[PBE] Cu2GeP2Cl2 (Fmm2): density of states within about 0.2 eV of the Fermi level = 0.370 states/eV per atom
[PBE+U] rhombohedral BaSb2Cr2O8 (R-3): largest spin moment on one atom = 2.940 μB